Calculated properties

Sc8P3Te4Se (R-3m) by r²SCAN -> states at Fermi level with spin-orbit coupling 0.42 per eV per atom
Pd2RuLa4 (C2/m) by r²SCAN -> resistivity times mean free path along worst axis 24.3 ×10⁻¹⁶ Ω m²
AlLiNa2As2 (Ibam) by r²SCAN -> energy above hull 9 meV/atom, cohesive energy 2.94 eV/atom, density 3.08 g/cm³
W2MgBa3O9 (C2) by r2SCAN+U -> electrons per atom (filled shells, Ba 5p) 5.9, band centre from the valence band top (filled shells, Ba 5p) -12.51 eV, electrons per atom (filled shells, W 5d) 3.3, band centre from the valence band top (filled shells, W 5d) -5.25 eV, electrons per atom (filled shells, O 2p) 5.1, band centre from the valence band top (filled shells, O 2p) -4.25 eV
La3Si2O7Cl3 (P2_1) by HSE -> calculated band gap 6.49 eV
ZnCrTiP3O12 (R3c) by HSE -> sizes of the largest moments within atomic spheres (Cr) 2.41 μB
GaCoLa2Sb (P4/mmm) by r2SCAN+rVV10 -> wavelength (dip in reflectance) 440 nm, reflectance (dip in reflectance) 46 %
CrRh3Pt2 (Cmmm) by r²SCAN -> mean Bader charge (Cr) 0.99 e, mean Bader charge (Rh) -0.12 e, mean Bader charge (Pt) -0.31 e
Na2AgC2O6 (P2_1/c) by HSE -> sizes of the largest moments within atomic spheres (Ag) 0.49 μB
Ag2Te2O5 (Ima2) by r2SCAN+rVV10 -> density 6.90 g/cm³
Al2Ga2Mg (I4/mmm) by r²SCAN -> electrons per atom (filled shells, Ga 4s) 1.1, band centre from the Fermi level (filled shells, Ga 4s) -7.32 eV, electrons per atom (filled shells, Ga 4p) 2.7, band centre from the Fermi level (filled shells, Ga 4p) -3.67 eV, electrons per atom (filled shells, Al 3p) 2.1, band centre from the Fermi level (filled shells, Al 3p) -4.57 eV
hexagonal TbO3H3 by r²SCAN -> electron density of states mass 0.58 m_e, effective density of conduction states at 300 K 1.1e+19 per cm³, distance to the next conduction band 1.80 eV, hole mass 1.3 m_e, hole density of states mass 1.4 m_e, effective density of valence states at 300 K 4.2e+19 per cm³
Zn6AgPt (P-6m2) by r²SCAN -> width of hyperbolic range 0.00 eV, mean interband ε2 from 800 to 2500 nm 28
RhGaF6 (C2/m) by r2SCAN+rVV10 -> energy above hull 87 meV/atom, cohesive energy 4.07 eV/atom, density 5.04 g/cm³
AuLaSrTe3 (Pnma) by r2SCAN+rVV10 shifted to the HSE06 gap -> calculated onset above band gap 0.35 eV, onset of direct absorption at 10 per μm 2.39 eV, direct absorption at 589 nm 4.2 per μm, efficiency of an ideal solar cell 0.5 μm thick by direct absorption 21.8 %
TaRh (P4/mmm) by r²SCAN -> mean interband ε2 from 800 to 2500 nm 20